Calculated properties

| formula | symmetry | system | method | remark | result | experiment |
|---|---|---|---|---|---|---|
| Hf5Se7Te3 | P3m1 | neutral Te vacancy (site 1 of 3), 45-atom cell | r²SCAN+D3(BJ) | - | density of states within about 0.4 eV of the Fermi level 0.290 states/eV per atom | - |
| KCdSbCl6 | P312 | - | optB88-vdW | - | computed widest gap near the Fermi level 3.434 eV; computed gap between filled and empty levels 3.434 eV | - |
| Y-Rh-Zn compound YRhZn | P-62m, #189 | (10-10) slab, slab thickness = 6.1 Å | r²SCAN+rVV10 | - | work function 3.4 eV | - |
| CdZn7S6Te2 | P3m1 | neutral S vacancy (site 3 of 6), 48-atom cell, from the pure elements | r²SCAN+rVV10+SOC | doubtful: it includes the strain energy of another functional's geometry | defect formation energy 4.1 eV | - |
| BiAsSe | Pnma | (110) surface, 7.0 Å film | r²SCAN+D3(BJ)-ATM+SOC | doubtful: it includes the strain energy of another functional's geometry | surface energy 0.5 J/m² | - |
| RbMgCrBr6 | P312 | (11-20) surface, 10.0 Å film | r²SCAN | - | surface energy 0.2 J/m² | - |
| Co-Pt-Cu compound CoPtCu4 | P-3m1, #164 | (10-10) slab, slab thickness = 9.0 Å | GGA-PBEsol | - | net moment 0.3 μB per atom | - |
| hafnium tantalum tungsten carbide Hf3Ta3W2C8 | P2/m, #10 | - | r²SCAN | - | mean distance from Ta to its 6 nearest neighbours 2.255 Å; mean distance from Hf to its 6 nearest neighbours 2.266 Å | - |
| Rh-Pt-Pd compound RhPtPd4 | - | (001) film, roughly 13 angstroms thick, using the ordered phase's crystallographic axes, outermost palladium atoms replaced by nickel | HSE12s | - | net moment 0.7 μB per atom | - |
| Ta-Nb-Mo-Al compound TaNbMoAl9 | Fmm2, #42 | neutral H interstitial (H_i), periodic cell with 36 atoms | r²SCAN | - | density of states within about 0.4 eV of the Fermi level 0.297 states/eV per atom | - |
| lanthanum rhodium gold arsenide La2Rh4AuAs3 | P-4m2, #115 | neutral interstitial Rh (Rh_i), periodic cell with 30 atoms | r²SCAN | - | largest shift of a host atom 1.349 Å | - |
| Ti2WAl | P4/mmm | - | GGA-PBEsol | - | density of states within about 0.4 eV of the Fermi level 0.661 states/eV per atom | - |
| strontium tin sulfide SrSnS3 | R-3, #148 | - | GGA-PBEsol | without LO-TO splitting | top optical phonon 321 cm⁻¹ | - |
| Ti (11-20) | R-3m, #166 | slab thickness = 4.3 Å | GGA-PBEsol | - | work function 3.4 eV | Ti (P63/mmc): work function 4.33 eV (approximate) |
| La-Au-Ga-Al compound LaAuGaAl2 | Imm2, #44 | - | PET-OMat-S (machine-learned potential) | - | lowest optical phonon at the zone centre (negative if imaginary) 60.74 cm⁻¹ | - |
| Ba-Ca-Pd compound BaCa3Pd | P63/mmc, #194 | (10-10) slab, slab thickness = 21.1 Å | HSE | - | work function 2.5 eV | - |
| zirconium iron silicide ZrFe4Si2 | P42/mnm, #136 | - | GGA-PBEsol | - | density of states within about 0.4 eV of the Fermi level 0.936 states/eV per atom; spin polarisation near the Fermi level -2.91 %; shear modulus (Hill average) 104.0 GPa; Young's modulus (Hill average) 269.5 GPa; elastic constant C11 306.2 GPa; elastic constant C12 189.8 GPa | - |
| Mn-Ga compound Mn3Ga4 | R-3m, #166 | (0001) slab, slab thickness = 19.5 Å | PBEsol+DMFT | - | largest lasting moment of a d shell in the paramagnet 2.760 μB; largest instantaneous moment of a d shell 3.103 μB | - |
| C2Hf2NZr (11-20) | P3m1, #156 | slab thickness = 9.8 Å | rVV10 | - | computed band gap 0.0 eV | - |
| As3Ga2In2P | Pm, #6 | substitutional Si impurity at the As site (Si_As) (site 6 of 6), 1 out of 12 | GGA-PBEsol | - | computed gap between filled and empty levels 0.000 eV | - |
| copper fluoride CuF3 | Im-3, #204 | neutral F vacancy (V_F), in the fluorine-rich limit, using a cell of 32 atoms | PET-MAD-S 1.6 (machine-learned potential) | - | defect formation energy 1.7 eV | - |
| CHf2Se MAX phase | - | neutral Hf vacancy (V_Hf), periodic cell with 32 atoms | r²SCAN | - | mean outward shift of the defect site's first shell of neighbours 0.115 Å; largest shift of a host atom 0.115 Å | - |
| BaCaSbBr | R-3m | neutral Sb interstitial, 32-atom cell, from the pure elements | r²SCAN | - | defect formation energy 1.2 eV | - |
| Ta-Nb-Mn compound TaNb2Mn3 | P4/mmm, #123 | (1 1 0) slab, slab thickness = 4.3 Å | AM05 | - | work function 4.0 eV | - |